DFT results

crystal; symmetry; method; result
C14H10Ag2N2O9; C2/c, #15; r²SCAN+rVV10; "⟨V_Bader⟩(Ag) 20.3 Å³; ⟨V_Bader⟩(C) 9.2 Å³; ⟨V_Bader⟩(O) 15.5 Å³; ⟨V_Bader⟩(N) 7.1 Å³; ⟨V_Bader⟩(H) 4.7 Å³"
Ag7Au2; P-62m; DFT-r2SCAN; "absorption cross section per unit volume of a small sphere in water from 400 to 700 nm 45 μm²/μm³; absorption cross section per unit volume of a small sphere in water from 700 to 1350 nm 0.82 μm²/μm³"
Sr2CuIn intermetallic; Amm2, #38; DFT-r2SCAN; "reflectance at a wavelength of 450 nm 49 %; reflectance at a wavelength of 550 nm 54 %; reflectance at a wavelength of 633 nm 54 %; reflectance at a wavelength of 650 nm 56 %"
lanthanum cobalt germanide (LaCoGe2); Cmmm, #65; DFT-r2SCAN; "Vzz(La) -2.94 ×10²¹ V/m²; EFG asymmetry parameter η at the La site 0.60; La quadrupolar coupling constant CQ (absolute value) 14.6 MHz; maximum lanthanum nuclear quadrupole resonance (NQR) frequency 3.02 MHz; Vzz(Co) -4.59 ×10²¹ V/m²; EFG asymmetry parameter η at the Co site 0.32"
lithium plutonium aluminum hydride (Li2PuAlH8); P-1, #2; DFT-r2SCAN; mean atomic volume 9.4 Å^3/atom
NaOsCl6; P42/m; DFT-HSE06; computed band gap 2.27 eV
ScHf2CuAu2Zn3; Amm2; DFT-r2SCAN; mean atomic volume 17.2 Å^3/atom
HfTiZnC; R3m; DFT-r2SCAN; "Vzz(Hf) 13.7 ×10²¹ V/m²; EFG asymmetry parameter η at the Hf site 0.00; Hf quadrupolar coupling constant CQ (absolute value) 1113 MHz; maximum hafnium nuclear quadrupole resonance (NQR) frequency 238 MHz; Vzz(Ti) 2.82 ×10²¹ V/m²; EFG asymmetry parameter η at the Ti site 0.00"
tantalum gallium germanide (Ta4GaGe); P4/mcc, #124; DFT-r2SCAN; "reflectance at a wavelength of 450 nm 51 %; reflectance at a wavelength of 550 nm 51 %; reflectance at a wavelength of 633 nm 51 %; reflectance at a wavelength of 650 nm 51 %"
Ba2Pd6InAl intermetallic; C2/m, #12; DFT-r2SCAN; "avg. Bader charge (Ba) 1.32 e; avg. Bader charge (Pd) -0.78 e; avg. Bader charge (In) 0.35 e; avg. Bader charge (Al) 1.68 e"
strontium metaantimonate (SrSb2O6); P63/mcm, #193; DFT-r2SCAN; "electron DOS mass mde 0.44 m0; effective density of states for electrons at T = 300 K 7.3e+18 per cm³; spacing of the two lowest CBs 0.76 eV; mh* 2.3 m0; mdh* 3.7 m0; effective DOS Nv (T = 300 K) 1.8e+20 per cm³"
rubidium thallium niobium chloride (Rb2TlNbCl6); I4/m, #87; r²SCAN+rVV10; splitting between the top valence band and the next same-spin band 0.01 eV
Ca8Bi5As; I-4; r²SCAN+rVV10; "nearest-neighbour Ca–As distance 3.02 Å; nearest-neighbour Ca–Bi distance 3.18 Å"
PNH2F2; P21/c, #14; r²SCAN+rVV10; "phosphorus 3p occupation number per atom 1.8; occupied P 3p band center relative to the valence band maximum -3.80 eV; nitrogen 2p occupation number per atom 4.4; occupied N 2p band center relative to the valence band maximum -4.59 eV; hydrogen 1s occupation number per atom 0.5; occupied H 1s band center relative to the valence band maximum -6.82 eV"
niobium sulfide (Nb2S3); P21/m, #11; DFT-HSE06; magnitude of the largest Nb magnetic moment within atomic spheres 0.14 μB
cesium palladium protactinium selenide (CsPdPaSe3); P21/m, #11; r²SCAN+rVV10; spin polarization P of the electric current -7 %